Calculated properties

Compound & Space group & Functional & Intraband plasma frequency [eV] & rms Fermi velocity ⟨v_F²⟩^(1/2) [×10⁵ m/s] & Electrical resistivity times electron MFP [×10⁻¹⁶ Ω m²] & min. plasma freq. [eV] & Largest principal value of ω$_{p}$ [eV] & ρλ product along the best axis [×10⁻¹⁶ Ω m²] \\
\hline
Ca$_{3}$AgZn & P2$_{1}$/m & r²SCAN & 3.48 & 4.65 & 20.2 & 2.88 & 4.26 & 14.5 \\
Ti$_{3}$CSbN & P-3m1 & r²SCAN & 4.82 & 4.61 & 10.4 & 3.46 & 5.37 & 8.40 \\
Sc$_{2}$Rh$_{3}$O$_{8}$ & C2/m & r²SCAN & 0.85 & 1.06 & 78.9 & 0.55 & 1.05 & 59.8 \\
SrNiPdSn$_{2}$ & I-4m2 & r²SCAN & 5.08 & 6.21 & 12.3 & 4.97 & 5.14 & 11.4 \\